Within r2SCAN+rVV10, tetragonal TlSe (remark: may be too low, without LO-TO splitting) is found to have a largest phonon frequency in the Brillouin zone of 197 cm⁻¹. Within r2SCAN+rVV10, ordered Mg$_{0.8}$Cd$_{0.2}$Te (No. 156) is found to have a largest phonon frequency in the Brillouin zone of 289 cm⁻¹, a maximum longitudinal phonon frequency at the Gamma point of 289 cm⁻¹, an arithmetic mean of the phonon frequencies of 148 cm⁻¹, a Debye characteristic temperature from the first moment of the phonon spectrum of 283 K, a largest gap in the phonon spectrum of 69 cm⁻¹ and a zero-point vibrational energy of 27.5 meV per atom. BaSr$_2$Fe$_2$O$_6$ (No. 139) was studied in r2SCAN+U, where its largest phonon frequency in the Brillouin zone equals 702 cm⁻¹, its maximum longitudinal phonon frequency at the Gamma point equals 697 cm⁻¹, its arithmetic mean of the phonon frequencies equals 278 cm⁻¹, its Debye characteristic temperature from the first moment of the phonon spectrum equals 533 K, its largest gap in the phonon spectrum equals 50 cm⁻¹ and its zero-point vibrational energy equals 51.7 meV per atom. Within r2SCAN+U, Mg(VO)2(PO4)2 (C2/m) is found to have a largest phonon frequency in the Brillouin zone of 1286 cm⁻¹, a maximum longitudinal phonon frequency at the Gamma point of 1282 cm⁻¹, an arithmetic mean of the phonon frequencies of 497 cm⁻¹, a Debye characteristic temperature from the first moment of the phonon spectrum of 953 K, a largest gap in the phonon spectrum of 200 cm⁻¹ and a zero-point vibrational energy of 92.4 meV per atom. Ag$_2$RhF$_6$ (No. 136) was studied in DFT (r2SCAN) (remark: has imaginary modes; may be too low, without LO-TO splitting), where its largest phonon frequency in the Brillouin zone equals 545 cm⁻¹. Y$_3$AuS$_6$ (No. 2) was studied in DFT (r2SCAN), where its largest phonon frequency in the Brillouin zone equals 363 cm⁻¹, its maximum longitudinal phonon frequency at the Gamma point equals 363 cm⁻¹, its arithmetic mean of the phonon frequencies equals 197 cm⁻¹, its Debye characteristic temperature from the first moment of the phonon spectrum equals 378 K, its largest gap in the phonon spectrum equals 0 cm⁻¹ and its zero-point vibrational energy equals 36.6 meV per atom. Within DFT (r2SCAN), LiEuTiO$_4$ (No. 57) (remark: has imaginary modes; may be too low, without LO-TO splitting) is found to have a largest phonon frequency in the Brillouin zone of 858 cm⁻¹. Within r2SCAN+U+rVV10, HfVBr6 (P-31m) is found to have a largest phonon frequency in the Brillouin zone of 261 cm⁻¹, a maximum longitudinal phonon frequency at the Gamma point of 258 cm⁻¹, an arithmetic mean of the phonon frequencies of 128 cm⁻¹, a Debye characteristic temperature from the first moment of the phonon spectrum of 245 K, a largest gap in the phonon spectrum of 13 cm⁻¹ and a zero-point vibrational energy of 23.8 meV per atom. SrLa2Te4 (I-42d) was studied in r2SCAN+rVV10, where its largest phonon frequency in the Brillouin zone equals 166 cm⁻¹, its maximum longitudinal phonon frequency at the Gamma point equals 166 cm⁻¹, its arithmetic mean of the phonon frequencies equals 97 cm⁻¹, its Debye characteristic temperature from the first moment of the phonon spectrum equals 186 K, its largest gap in the phonon spectrum equals 0 cm⁻¹ and its zero-point vibrational energy equals 18.1 meV per atom. CaSn$_2$Te$_3$ (No. 71) was studied in r2SCAN+rVV10, where its largest phonon frequency in the Brillouin zone equals 189 cm⁻¹, its maximum longitudinal phonon frequency at the Gamma point equals 189 cm⁻¹, its arithmetic mean of the phonon frequencies equals 92 cm⁻¹, its Debye characteristic temperature from the first moment of the phonon spectrum equals 176 K, its largest gap in the phonon spectrum equals 19 cm⁻¹ and its zero-point vibrational energy equals 17.1 meV per atom. Lu$_2$Cu(SO$_4$)$_2$(TeO$_3$)$_2$ (No. 2) was studied in DFT (r2SCAN), where its largest phonon frequency in the Brillouin zone equals 1231 cm⁻¹, its maximum longitudinal phonon frequency at the Gamma point equals 1228 cm⁻¹, its arithmetic mean of the phonon frequencies equals 425 cm⁻¹, its Debye characteristic temperature from the first moment of the phonon spectrum equals 815 K, its largest gap in the phonon spectrum equals 227 cm⁻¹ and its zero-point vibrational energy equals 79.0 meV per atom. Within r2SCAN+rVV10, Cu$_2$WTe$_4$ (No. 111) is found to have a largest phonon frequency in the Brillouin zone of 249 cm⁻¹, a maximum longitudinal phonon frequency at the Gamma point of 249 cm⁻¹, an arithmetic mean of the phonon frequencies of 131 cm⁻¹, a Debye characteristic temperature from the first moment of the phonon spectrum of 252 K, a largest gap in the phonon spectrum of 27 cm⁻¹ and a zero-point vibrational energy of 24.4 meV per atom. V8N (P42/mnm) was studied in DFT (r2SCAN), where its largest phonon frequency in the Brillouin zone equals 722 cm⁻¹, its arithmetic mean of the phonon frequencies equals 273 cm⁻¹, its Debye characteristic temperature from the first moment of the phonon spectrum equals 523 K, its largest gap in the phonon spectrum equals 166 cm⁻¹, its zero-point vibrational energy equals 50.7 meV per atom and its gravimetric heat capacity at constant volume (298 K) equals 0.455 J/(g K). Within r2SCAN+U, Cu$_2$Mn$_3$O$_8$ (No. 12) is found to have a largest phonon frequency in the Brillouin zone of 707 cm⁻¹, a maximum longitudinal phonon frequency at the Gamma point of 700 cm⁻¹, an arithmetic mean of the phonon frequencies of 403 cm⁻¹, a Debye characteristic temperature from the first moment of the phonon spectrum of 774 K, a largest gap in the phonon spectrum of 0 cm⁻¹ and a zero-point vibrational energy of 75.0 meV per atom. Within r2SCAN+U+rVV10, Cs$_3$Ti$_2$Br$_9$ (No. 36) is found to have a largest phonon frequency in the Brillouin zone of 299 cm⁻¹, a maximum longitudinal phonon frequency at the Gamma point of 297 cm⁻¹, an arithmetic mean of the phonon frequencies of 105 cm⁻¹, a Debye characteristic temperature from the first moment of the phonon spectrum of 201 K, a largest gap in the phonon spectrum of 29 cm⁻¹ and a zero-point vibrational energy of 19.5 meV per atom. Within DFT (r2SCAN), AgO (P21/c) (remark: may be too low, without LO-TO splitting) is found to have a largest phonon frequency in the Brillouin zone of 553 cm⁻¹.